Simulation summary

formula; space group; functional; lowest optical phonon frequency at Γ (imaginary shown as negative) [cm-1]
Nb3Al5As; C2; PET-OMat-S (machine-learned potential); 95.43